Relaxed structures from a DFT study of SiH3SiH2 adsorbed on Ir(211) precovered with 1.6 hfac per nm²

They can include metastable forms and reference structures, such as a clean host or a free molecule. Learned potentials proposed many of the starting structures, and made any amorphous part.

A slab (C15F18H8Ir120O6Si2), relaxed in rev-vdW-DF2 with the first 60 atoms held:
169
Lattice="13.643 0 0 -2.7286 13.3674 0 0 0 27.5" pbc="T T F"
Ir 6.822 0 6
Ir -0.273 1.337 6
Ir 6.276 2.674 6
Ir -0.819 4.01 6
Ir 5.73 5.347 6
Ir -1.364 6.684 6
Ir 5.184 8.02 6
Ir -1.91 9.357 6
Ir 4.639 10.694 6
Ir -2.456 12.031 6
Ir 2.183 0.446 6.788
Ir 8.732 1.782 6.788
Ir 1.637 3.119 6.788
Ir 8.186 4.456 6.788
Ir 1.091 5.792 6.788
Ir 7.64 7.129 6.788
Ir 0.546 8.466 6.788
Ir 7.094 9.803 6.788
Ir 0 11.139 6.788
Ir 6.549 12.476 6.788
Ir 11.187 0.891 7.575
Ir 4.093 2.228 7.575
Ir 10.642 3.565 7.575
Ir 3.547 4.901 7.575
Ir 10.096 6.238 7.575
Ir 3.002 7.575 7.575
Ir 9.55 8.912 7.575
Ir 2.456 10.248 7.575
Ir 9.004 11.585 7.575
Ir 1.91 12.922 7.575
Ir 0 0 8.363
Ir 6.549 1.337 8.363
Ir -0.546 2.674 8.363
Ir 6.003 4.01 8.363
Ir -1.091 5.347 8.363
Ir 5.457 6.684 8.363
Ir -1.637 8.02 8.363
Ir 4.912 9.357 8.363
Ir -2.183 10.694 8.363
Ir 4.366 12.031 8.363
Ir 9.004 0.446 9.151
Ir 1.91 1.782 9.151
Ir 8.459 3.119 9.151
Ir 1.364 4.456 9.151
Ir 7.913 5.792 9.151
Ir 0.819 7.129 9.151
Ir 7.367 8.466 9.151
Ir 0.273 9.803 9.151
Ir 6.822 11.139 9.151
Ir -0.273 12.476 9.151
Ir 4.366 0.891 9.938
Ir 10.914 2.228 9.938
Ir 3.82 3.565 9.938
Ir 10.369 4.901 9.938
Ir 3.274 6.238 9.938
Ir 9.823 7.575 9.938
Ir 2.729 8.912 9.938
Ir 9.277 10.248 9.938
Ir 2.183 11.585 9.938
Ir 8.732 12.922 9.938
Ir 13.339 1.328 10.713
Ir 6.239 2.669 10.719
Ir 12.8 4.006 10.713
Ir 5.703 5.338 10.711
Ir 12.254 6.677 10.71
Ir 5.154 8.019 10.717
Ir 11.699 9.354 10.715
Ir 4.611 10.692 10.72
Ir 11.157 12.025 10.721
Ir 4.064 13.362 10.715
Ir 2.151 0.441 11.452
Ir 8.697 1.775 11.462
Ir 1.602 3.113 11.462
Ir 8.159 4.451 11.455
Ir 1.079 5.788 11.454
Ir 7.612 7.124 11.453
Ir 0.522 8.458 11.456
Ir 7.065 9.797 11.467
Ir -0.025 11.131 11.459
Ir 6.533 12.472 11.46
Ir 11.192 0.929 12.286
Ir 4.091 2.229 12.332
Ir 10.648 3.569 12.272
Ir 3.558 4.889 12.292
Ir 10.095 6.24 12.29
Ir 3.005 7.602 12.322
Ir 9.558 8.888 12.307
Ir 2.467 10.233 12.311
Ir 9.018 11.576 12.288
Ir 1.906 12.928 12.289
Ir 13.629 0.003 13.131
Ir 6.551 1.334 13.116
Ir 13.087 2.665 13.126
Ir 6.023 4.017 13.138
Ir -1.071 5.359 13.112
Ir 5.469 6.682 13.097
Ir -1.628 8.024 13.111
Ir 4.918 9.357 13.129
Ir -2.172 10.701 13.12
Ir 4.379 12.041 13.113
Ir 8.998 0.454 13.783
Ir 1.875 1.777 13.78
Ir 8.419 3.099 13.762
Ir 1.318 4.436 13.765
Ir 7.886 5.791 13.766
Ir 0.777 7.13 13.77
Ir 7.348 8.46 13.777
Ir 0.25 9.765 13.751
Ir 6.78 11.129 13.782
Ir -0.325 12.487 13.757
Ir 4.285 0.869 14.547
Ir 3.737 3.553 14.548
Ir 3.234 6.206 14.528
Ir 2.092 11.598 14.549
Ir 8.615 12.887 14.54
Ir 10.852 2.201 14.575
Ir 10.329 4.878 14.56
Ir 9.763 7.55 14.55
Ir 9.228 10.216 14.586
Ir 2.698 8.925 14.695
H 9.916 9.968 16.051
O 3.971 8.259 16.234
C 4.093 6.939 16.288
C 11.307 5.15 16.408
O 4.859 0.779 16.526
O 10.763 2.777 16.504
C 10.305 4.054 16.523
H 12.335 4.769 16.484
O 10.417 7.405 16.522
O 1.821 9.573 16.477
C 1.592 10.889 16.467
Si 9.018 11.695 16.524
C 2.786 11.808 16.543
O 3.428 3.754 16.586
F 5.795 5.262 16.63
C 2.865 6.115 16.629
F 6.43 7.354 16.607
F -0.728 10.45 16.793
H 3.696 11.258 16.814
C 5.425 6.521 16.941
H 6.025 10.805 16.895
F 8.078 3.372 17.011
C 11.148 6.488 16.966
C 2.766 13.173 17.016
C 2.908 4.769 17.134
H 2.066 6.735 17.05
F -0.076 12.511 17.117
C 0.299 11.216 17.226
H 10.232 12.006 17.35
C 9.078 4.179 17.426
F 8.605 5.447 17.476
F 7.69 0.367 17.662
F -0.327 7.092 17.669
Si 7.2 10.932 17.813
F 0.86 4.103 18.096
C 12.056 6.881 18.147
C 6.443 0.176 18.172
F 5.29 6.58 18.294
C 2.137 4.451 18.429
H 7.54 9.589 18.371
F 0.473 10.955 18.545
F 9.398 3.816 18.691
F 11.644 8 18.749
F 6.063 1.297 18.792
H 6.89 11.877 18.925
F 2.687 3.429 19.095
F 12.119 5.889 19.056
F 3.788 12.546 19.08
F 2.071 5.518 19.248

A slab (C15F18H8Ir120O6Si2), relaxed in rev-vdW-DF2 with the first 60 atoms held:
169
Lattice="13.643 0 0 -2.7286 13.3674 0 0 0 27.5" pbc="T T F"
Ir 6.822 0 6
Ir -0.273 1.337 6
Ir 6.276 2.674 6
Ir -0.819 4.01 6
Ir 5.73 5.347 6
Ir -1.364 6.684 6
Ir 5.184 8.02 6
Ir -1.91 9.357 6
Ir 4.639 10.694 6
Ir -2.456 12.031 6
Ir 2.183 0.446 6.788
Ir 8.732 1.782 6.788
Ir 1.637 3.119 6.788
Ir 8.186 4.456 6.788
Ir 1.091 5.792 6.788
Ir 7.64 7.129 6.788
Ir 0.546 8.466 6.788
Ir 7.094 9.803 6.788
Ir 0 11.139 6.788
Ir 6.549 12.476 6.788
Ir 11.187 0.891 7.575
Ir 4.093 2.228 7.575
Ir 10.642 3.565 7.575
Ir 3.547 4.901 7.575
Ir 10.096 6.238 7.575
Ir 3.002 7.575 7.575
Ir 9.55 8.912 7.575
Ir 2.456 10.248 7.575
Ir 9.004 11.585 7.575
Ir 1.91 12.922 7.575
Ir 0 0 8.363
Ir 6.549 1.337 8.363
Ir -0.546 2.674 8.363
Ir 6.003 4.01 8.363
Ir -1.091 5.347 8.363
Ir 5.457 6.684 8.363
Ir -1.637 8.02 8.363
Ir 4.912 9.357 8.363
Ir -2.183 10.694 8.363
Ir 4.366 12.031 8.363
Ir 9.004 0.446 9.151
Ir 1.91 1.782 9.151
Ir 8.459 3.119 9.151
Ir 1.364 4.456 9.151
Ir 7.913 5.792 9.151
Ir 0.819 7.129 9.151
Ir 7.367 8.466 9.151
Ir 0.273 9.803 9.151
Ir 6.822 11.139 9.151
Ir -0.273 12.476 9.151
Ir 4.366 0.891 9.938
Ir 10.914 2.228 9.938
Ir 3.82 3.565 9.938
Ir 10.369 4.901 9.938
Ir 3.274 6.238 9.938
Ir 9.823 7.575 9.938
Ir 2.729 8.912 9.938
Ir 9.277 10.248 9.938
Ir 2.183 11.585 9.938
Ir 8.732 12.922 9.938
Ir 13.339 1.328 10.713
Ir 6.239 2.668 10.719
Ir 12.8 4.006 10.713
Ir 5.703 5.338 10.711
Ir 12.254 6.677 10.71
Ir 5.154 8.019 10.717
Ir 11.699 9.354 10.715
Ir 4.611 10.692 10.72
Ir 11.157 12.025 10.721
Ir 4.064 13.362 10.715
Ir 2.151 0.441 11.452
Ir 8.697 1.775 11.462
Ir 1.602 3.113 11.462
Ir 8.159 4.451 11.455
Ir 1.079 5.788 11.454
Ir 7.612 7.124 11.453
Ir 0.522 8.458 11.456
Ir 7.065 9.797 11.467
Ir -0.025 11.131 11.459
Ir 6.533 12.472 11.46
Ir 11.192 0.93 12.286
Ir 4.091 2.229 12.332
Ir 10.648 3.569 12.272
Ir 3.558 4.888 12.292
Ir 10.095 6.24 12.29
Ir 3.005 7.602 12.322
Ir 9.558 8.887 12.307
Ir 2.467 10.233 12.312
Ir 9.018 11.576 12.288
Ir 1.906 12.928 12.289
Ir 13.629 0.003 13.13
Ir 6.552 1.334 13.116
Ir 13.087 2.665 13.126
Ir 6.023 4.017 13.137
Ir -1.071 5.359 13.112
Ir 5.469 6.682 13.097
Ir -1.628 8.024 13.111
Ir 4.918 9.357 13.129
Ir -2.172 10.701 13.12
Ir 4.379 12.041 13.113
Ir 8.998 0.454 13.783
Ir 1.875 1.777 13.78
Ir 8.419 3.099 13.762
Ir 1.317 4.436 13.765
Ir 7.886 5.791 13.766
Ir 0.777 7.13 13.771
Ir 7.348 8.46 13.777
Ir 0.25 9.765 13.751
Ir 6.78 11.129 13.783
Ir -0.326 12.487 13.757
Ir 4.285 0.869 14.547
Ir 3.737 3.553 14.548
Ir 3.234 6.205 14.528
Ir 8.616 12.888 14.54
Ir 10.852 2.202 14.575
Ir 10.329 4.878 14.56
Ir 9.763 7.55 14.55
Ir 9.228 10.217 14.587
Ir 2.092 11.598 14.55
Ir 2.698 8.924 14.695
H 9.919 9.97 16.05
O 3.973 8.258 16.233
C 4.094 6.937 16.288
C 11.307 5.149 16.408
O 4.847 0.78 16.529
O 10.762 2.776 16.503
C 10.305 4.053 16.523
H 12.335 4.768 16.484
O 10.417 7.405 16.522
O 1.824 9.572 16.478
C 1.591 10.886 16.468
Si 9.018 11.696 16.524
C 2.781 11.811 16.543
O 3.427 3.753 16.586
F 5.794 5.259 16.629
C 2.865 6.115 16.629
F 6.43 7.352 16.608
F -0.728 10.44 16.79
H 3.693 11.265 16.816
C 5.425 6.518 16.941
H 6.02 10.827 16.88
F 8.078 3.372 17.012
C 11.149 6.488 16.966
C 2.749 13.173 17.026
C 2.908 4.768 17.134
H 2.067 6.735 17.05
F -0.084 12.503 17.114
C 0.296 11.21 17.224
C 9.078 4.179 17.426
H 10.231 12.005 17.352
F 8.604 5.447 17.476
F 7.653 0.387 17.72
F -0.325 7.091 17.665
Si 7.192 10.941 17.805
F 0.862 4.098 18.098
C 12.059 6.881 18.145
C 6.4 0.172 18.203
F 5.289 6.576 18.294
C 2.138 4.451 18.43
H 7.516 9.594 18.362
F 0.468 10.95 18.544
F 9.397 3.817 18.692
F 11.648 8.001 18.747
F 5.993 1.279 18.832
H 6.883 11.887 18.918
F 2.692 3.432 19.098
F 12.123 5.89 19.055
F 3.741 12.53 19.098
F 2.069 5.52 19.247

A slab (C15F18H8Ir120O6Si2), relaxed in rev-vdW-DF2 with the first 60 atoms held:
169
Lattice="13.643 0 0 -2.7286 13.3674 0 0 0 27.5" pbc="T T F"
Ir 6.822 0 6
Ir -0.273 1.337 6
Ir 6.276 2.674 6
Ir -0.819 4.01 6
Ir 5.73 5.347 6
Ir -1.364 6.684 6
Ir 5.184 8.02 6
Ir -1.91 9.357 6
Ir 4.639 10.694 6
Ir -2.456 12.031 6
Ir 2.183 0.446 6.788
Ir 8.732 1.782 6.788
Ir 1.637 3.119 6.788
Ir 8.186 4.456 6.788
Ir 1.091 5.792 6.788
Ir 7.64 7.129 6.788
Ir 0.546 8.466 6.788
Ir 7.094 9.803 6.788
Ir 0 11.139 6.788
Ir 6.549 12.476 6.788
Ir 11.187 0.891 7.575
Ir 4.093 2.228 7.575
Ir 10.642 3.565 7.575
Ir 3.547 4.901 7.575
Ir 10.096 6.238 7.575
Ir 3.002 7.575 7.575
Ir 9.55 8.912 7.575
Ir 2.456 10.248 7.575
Ir 9.004 11.585 7.575
Ir 1.91 12.922 7.575
Ir 0 0 8.363
Ir 6.549 1.337 8.363
Ir -0.546 2.674 8.363
Ir 6.003 4.01 8.363
Ir -1.091 5.347 8.363
Ir 5.457 6.684 8.363
Ir -1.637 8.02 8.363
Ir 4.912 9.357 8.363
Ir -2.183 10.694 8.363
Ir 4.366 12.031 8.363
Ir 9.004 0.446 9.151
Ir 1.91 1.782 9.151
Ir 8.459 3.119 9.151
Ir 1.364 4.456 9.151
Ir 7.913 5.792 9.151
Ir 0.819 7.129 9.151
Ir 7.367 8.466 9.151
Ir 0.273 9.803 9.151
Ir 6.822 11.139 9.151
Ir -0.273 12.476 9.151
Ir 4.366 0.891 9.938
Ir 10.914 2.228 9.938
Ir 3.82 3.565 9.938
Ir 10.369 4.901 9.938
Ir 3.274 6.238 9.938
Ir 9.823 7.575 9.938
Ir 2.729 8.912 9.938
Ir 9.277 10.248 9.938
Ir 2.183 11.585 9.938
Ir 8.732 12.922 9.938
Ir 13.339 1.328 10.713
Ir 6.239 2.669 10.719
Ir 12.8 4.006 10.713
Ir 5.703 5.338 10.711
Ir 12.254 6.677 10.71
Ir 5.154 8.019 10.717
Ir 11.699 9.354 10.715
Ir 4.611 10.692 10.72
Ir 11.157 12.025 10.721
Ir 4.064 13.362 10.715
Ir 2.151 0.441 11.452
Ir 8.697 1.775 11.462
Ir 1.602 3.113 11.462
Ir 8.159 4.451 11.455
Ir 1.079 5.788 11.454
Ir 7.612 7.124 11.453
Ir 0.522 8.458 11.456
Ir 7.065 9.797 11.467
Ir -0.025 11.131 11.459
Ir 6.533 12.472 11.46
Ir 11.192 0.929 12.286
Ir 4.091 2.229 12.332
Ir 10.648 3.569 12.272
Ir 3.558 4.888 12.292
Ir 10.095 6.24 12.29
Ir 3.005 7.603 12.322
Ir 9.558 8.888 12.307
Ir 2.467 10.233 12.312
Ir 9.018 11.576 12.288
Ir 1.906 12.928 12.289
Ir 13.629 0.003 13.131
Ir 6.552 1.334 13.115
Ir 13.087 2.665 13.126
Ir 6.023 4.017 13.138
Ir -1.071 5.359 13.112
Ir 5.469 6.682 13.097
Ir -1.628 8.024 13.111
Ir 4.918 9.357 13.129
Ir -2.172 10.701 13.12
Ir 4.379 12.041 13.112
Ir 8.998 0.454 13.783
Ir 1.875 1.777 13.78
Ir 8.419 3.099 13.762
Ir 1.317 4.436 13.765
Ir 7.886 5.791 13.766
Ir 0.777 7.13 13.771
Ir 7.348 8.46 13.777
Ir 0.25 9.765 13.751
Ir 6.78 11.129 13.782
Ir -0.325 12.487 13.757
Ir 4.285 0.869 14.547
Ir 3.737 3.553 14.548
Ir 3.234 6.206 14.528
Ir 2.092 11.598 14.55
Ir 8.615 12.888 14.54
Ir 10.852 2.202 14.575
Ir 10.329 4.878 14.56
Ir 9.763 7.55 14.55
Ir 9.228 10.216 14.586
Ir 2.698 8.925 14.695
H 9.917 9.97 16.05
O 3.971 8.259 16.234
C 4.094 6.938 16.288
C 11.306 5.15 16.408
O 4.857 0.78 16.526
O 10.762 2.776 16.504
C 10.304 4.053 16.523
H 12.334 4.769 16.485
O 10.416 7.405 16.523
O 1.822 9.574 16.478
C 1.592 10.889 16.468
Si 9.017 11.695 16.524
C 2.786 11.809 16.542
O 3.428 3.754 16.586
F 5.795 5.262 16.629
C 2.865 6.115 16.629
F 6.43 7.354 16.608
F -0.727 10.449 16.793
H 3.696 11.26 16.813
C 5.425 6.52 16.941
H 6.023 10.81 16.886
F 8.077 3.372 17.01
C 11.148 6.488 16.966
H 2.066 6.735 17.05
C 2.764 13.174 17.017
C 2.909 4.769 17.134
F -0.076 12.51 17.118
C 0.299 11.216 17.227
C 9.077 4.179 17.426
H 10.229 12.006 17.352
F 8.604 5.447 17.476
F 7.685 0.37 17.669
F -0.327 7.091 17.669
Si 7.196 10.931 17.808
F 0.861 4.103 18.097
C 12.056 6.88 18.147
C 6.437 0.177 18.176
F 5.289 6.578 18.294
C 2.139 4.451 18.43
H 7.533 9.585 18.362
F 0.473 10.954 18.545
F 9.396 3.816 18.691
F 11.643 8 18.75
F 6.054 1.297 18.796
H 6.885 11.873 18.922
F 2.689 3.429 19.096
F 12.118 5.888 19.057
F 3.781 12.546 19.083
F 2.072 5.519 19.248
